{"compound": "Al2Cr(001)", "space_group": "No. 141", "system": "5.8 Å slab", "method": "HSE06", "DOS near E_F (about ±0.2 eV) [states/eV per atom]": 0.403, "spin polarisation in the vicinity of the Fermi level [%]": -7.34, "largest atomic spin magnetic moment [μ_B]": 3.833}